L10 PtV; r2SCAN; bulk modulus B0: 266 GPa
SnPtS4 [P-3m1]; rev-vdW-DF2; bulk modulus B0: 42 GPa
Ti2RhPtGa2 [P-6m2]; PBEsol; bulk modulus B0: 179 GPa
Ni₄ZrHfB₄ [Cmmm]; PBEsol; bulk modulus B0: 254 GPa
In₂TeSe [P4mm]; optB88-vdW; bulk modulus B0: 35 GPa
TiNi2Al9 [P-1]; PBEsol; bulk modulus B0: 109 GPa
AuNb₄ [Fmmm]; PBEsol; bulk modulus B0: 188 GPa
Rh₂MoW [P4/mmm]; PET-OMAD-S (machine-learned potential); bulk modulus B0: 265 GPa
ZnCd₂SeTe₂ [I4̄m2]; Stillinger-Weber (force field); bulk modulus B0: 49 GPa
Pt2CdCu [P4/mmm]; PBEsol; bulk modulus B0: 195 GPa
Bi2Se2ICl [Cm]; rVV10; bulk modulus B0: 22 GPa
Ti2SnPtSe8 [P2/m]; rVV10; bulk modulus B0: 40 GPa
Y3AuZn2 [P-3m1]; PBEsol; bulk modulus B0: 76 GPa
Y3ScO [Pm-3m]; HISS; bulk modulus B0: 69 GPa
W₅TiTa₂ [Pmm2]; PBEsol; bulk modulus B0: 259 GPa
LaSi₄Ge [Cm]; PET-OMAD-S (machine-learned potential); bulk modulus B0: 87 GPa